DFT results

With r2SCAN, we obtain for hexagonal GaCuRhMg3Y3 in P-6, no. 174 a heat of formation of -0.48 eV per atom.
Calculations on rhombohedral Ga4IrRh2La in R-3m, no. 166 with r2SCAN yield an ε′(633 nm) of 2.0 and an imaginary part of the relative permittivity at 633 nm of 15.
With r²SCAN+rVV10, we obtain for K6MnSe4 in P63mc a heat of formation of -1.31 eV per atom.
As measured, K2Se (Fm-3m) has a cohesive energy of 2.7 eV per atom (heats of formation). As measured, K2Se (cubic, Fm-3m) has a density of 2.29 g/cm³ (298 K). Calculations on orthorhombic K2Se in Pnma, no. 62 with r²SCAN+rVV10 yield a convex hull distance ΔE_hull of 0.0 meV per atom, an energy of cohesion of 2.80 eV per atom and a ρ of 2.62 g/cc.
Calculations on cubic GaHfPt2 in Fm-3m, no. 225 with r2SCAN yield an occupation n_4p per Ga atom of 2.4 and a mean energy of the filled gallium 4p states measured from the Fermi level of -4.34 eV.
With r²SCAN+rVV10, we obtain for C4H6O7Sr in P21 an occupation n_1s per H atom of 0.5, a hydrogen 1s band centre (filled states only, valence band top at zero) of -5.95 eV, an occupation n_2p per C atom of 2.2, a carbon 2p band centre (filled states only, valence band top at zero) of -5.48 eV, an occupation n_2p per O atom of 4.8 and an oxygen 2p band centre (filled states only, valence band top at zero) of -3.10 eV.
Calculations on triclinic Pb4K2Si8O21 in P-1, no. 2 with r2SCAN yield a ⟨V_Bader⟩(K) of 20.4 Å3, a ⟨V_Bader⟩(Pb) of 26.1 Å3, a ⟨V_Bader⟩(Si) of 2.8 Å3 and a ⟨V_Bader⟩(O) of 17.1 Å3.
Calculations on triclinic C30H24N4O2 in P1, no. 1 with r²SCAN+rVV10 yield a ΔE(VB1–VB2) of 0.47 eV.
With r²SCAN+rVV10, we obtain for orthorhombic BiSn2Sr2 in Cmmm, no. 65 a Fermi-level density of states g(E_F) in the presence of SOC of 0.29 per eV per atom.
With r²SCAN+rVV10, we obtain for orthorhombic Bi3ZnBa in Pmn21, no. 31 an ε_2 at 3 eV excluding the intraband (Drude) term of 14 and an ε_2 at 5 eV excluding the intraband (Drude) term of 5.9.
Calculations on orthorhombic Zn3AgY2 in Fmmm, no. 69 with r2SCAN yield an ε_2 at 0.5 eV excluding the intraband (Drude) term of 69, an ε_2 at 0.75 eV excluding the intraband (Drude) term of 49, an ε_2 at 1 eV excluding the intraband (Drude) term of 24, an ε_2 at 1.25 eV excluding the intraband (Drude) term of 17, an ε_2 at 1.5 eV excluding the intraband (Drude) term of 16 and an ε_2 at 2 eV excluding the intraband (Drude) term of 9.3.
Calculations on monoclinic Y4BCl5 in C2/m, no. 12 with r²SCAN+rVV10 yield an ε_2 at 3 eV excluding the intraband (Drude) term of 3.0 and an ε_2 at 5 eV excluding the intraband (Drude) term of 2.5.
Calculations on SrSAt in C2/m with r²SCAN+rVV10 yield an effective mass of holes at 4° to the ab-plane normal of 0.69 mₑ, a hole effective mass along the b axis of 1.4 mₑ and a hole effective mass at 4° from the a axis of 1.4 mₑ.
Calculations on orthorhombic PtSbTe in Pmn21, no. 31 with r²SCAN+rVV10 yield a plasma energy of 4.46 eV, a Fermi-surface rms average of v_F of 6.00 ×10⁵ m/s, an interconnect figure of merit ρλ of 16.0 ×10⁻¹⁶ Ω m², a lowest plasma frequency ω_p of 4.25 eV, a maximum plasma frequency of 4.81 eV and a ρ × λ (best axis) of 13.9 ×10⁻¹⁶ Ω m².
With r²SCAN+U+rVV10, we obtain for monoclinic Cr2PbRb3Cl9 in C2, no. 5 a magnetic moment per atom of 0.53 Bohr magnetons per atom.
With r²SCAN+rVV10, we obtain for monoclinic Y6SbAs2Se3 in C2/m, no. 12 a volume of 25.0 Å³/atom.
With r2SCAN, we obtain for V2Ga3 in P4/m a resistivity–mean free path product along the worst axis of 26.7 ×10⁻¹⁶ Ω m².
Calculations on cubic Fe4MnY in F-43m, no. 216 with r2SCAN yield an occupation n_4d per Y atom of 2.6, a mean energy of the filled yttrium 4d states measured from the Fermi level of -2.01 eV, an occupation n_3d per Mn atom of 5.5, a mean energy of the filled manganese 3d states measured from the Fermi level of -2.45 eV, an occupation n_3d per Fe atom of 6.8 and a mean energy of the filled iron 3d states measured from the Fermi level of -2.10 eV.
With r2SCAN, we obtain for orthorhombic Ga9Ir3Y2 in Cmcm, no. 63 a heat of formation of -0.74 eV per atom.
Calculations on monoclinic NiEuF5 in C2/c, no. 15 with r²SCAN+U yield a magnetic moment per atom of 0.00 Bohr magnetons per atom.
Calculations on tetragonal Al4CoFe2 in I4/mmm, no. 139 with r2SCAN yield a volume magnetization μ_0M of 0.27 T and an electron spin polarisation at ε_F of -5 %.
Calculations on hexagonal Ni6ScSi4 in P-6m2, no. 187 with r2SCAN (remark: metallic, and in good metals electrons carry most of the heat) yield a Pugh's ratio B/G of 2.45, a compressional wave velocity of 6.82 km/s, a S-wave velocity V_S of 3.50 km/s, an average sound velocity of 3.92 km/s, a Debye temperature of 510 K and a κ_min of 1.5 W/mK.
With r²SCAN+rVV10, we obtain for monoclinic C14H16BrNO4 in P21, no. 4 an occupation n_2p per N atom of 3.4, a nitrogen 2p band centre (filled states only, valence band top at zero) of -6.48 eV, an occupation n_4p per Br atom of 5.0 and a bromine 4p band centre (filled states only, valence band top at zero) of -2.86 eV.
Calculations on orthorhombic AgPdCaSr in Amm2, no. 38 with r2SCAN yield a principal component of the electric field gradient at the strontium site of 0.98 ×10²¹ V/m², an electric field gradient asymmetry η at the strontium nucleus of 0.70, a magnitude of C_Q(Sr) of 7.22 MHz, a highest Sr NQR frequency of 1.15 MHz, a principal component of the electric field gradient at the calcium site of 0.97 ×10²¹ V/m² and an electric field gradient asymmetry η at the calcium nucleus of 0.78.
Calculations on rhombohedral CaNi3C4O12 in R32, no. 155 with r²SCAN+U yield a single-crystal elastic constant C11 of 250 GPa, a single-crystal elastic constant C12 of 123 GPa, a single-crystal elastic constant C13 of 80.0 GPa, a single-crystal elastic constant C33 of 150 GPa, a single-crystal elastic constant C44 of 40.0 GPa and a single-crystal elastic constant C14 of 24.5 GPa.
Calculations on Zr4InGaC2 in P-6m2 with r2SCAN yield a Bader partial charge averaged over Zr sites of 1.63 e, a Bader partial charge averaged over In sites of -0.96 e, a Bader partial charge averaged over Ga sites of -1.10 e and a Bader partial charge averaged over C sites of -2.22 e.
With r²SCAN+rVV10, we obtain for monoclinic PtY6Ge2Se3 in C2/m, no. 12 a heat of formation of -1.62 eV per atom.
With r²SCAN+rVV10, we obtain for monoclinic C14H17NO2 in P21, no. 4 a minimum carbon–hydrogen bond distance d_min of 1.08 Å, a minimum carbon–oxygen bond distance d_min of 1.23 Å, a minimum carbon–nitrogen bond distance d_min of 1.36 Å and a C–C nearest-neighbor distance of 1.39 Å.
Calculations on hexagonal AgCu2Mg3Y3 in P-62m, no. 189 with r2SCAN yield a minimum magnesium–silver bond distance d_min of 2.76 Å, a minimum magnesium–copper bond distance d_min of 2.87 Å and a minimum yttrium–copper bond distance d_min of 3.04 Å.
With r2SCAN, we obtain for orthorhombic Sn2PtPd2 in Cmc21, no. 36 a CIELAB lightness L* of 80, a CIE 1976 a* coordinate of -2, a CIE b* of 4 and a colour coordinate C* (CIELAB) of 5.
Calculations on monoclinic C5H7BClNO2 in Pc, no. 7 with r²SCAN+rVV10 yield a bulk modulus B of 17 GPa.
Calculations on monoclinic CuLaSe2 in P21/c, no. 14 with r²SCAN+rVV10 yield a single-crystal elastic constant C11 of 107 GPa, a single-crystal elastic constant C12 of 52.7 GPa, a single-crystal elastic constant C13 of 58.4 GPa, a single-crystal elastic constant C22 of 75.4 GPa, a single-crystal elastic constant C23 of 50.7 GPa and a single-crystal elastic constant C33 of 159 GPa.